formula  system  method  Sn-C distance (breaking bond) [Å]  Sn-C Mayer bond order (breaking bond)  H-F distance (breaking bond) [Å]  H-F Mayer bond order (breaking bond)  Sn-F distance (forming bond) [Å]  Sn-F Mayer bond order (forming bond)
Sn(CH3)2F2 + HF → Sn(CH3)F3 + CH4 TS (protolysis, gas phase)  singlet reaction channel  ωB97X-D3(BJ)  2.31  0.66  1.23  0.37  2.18  0.40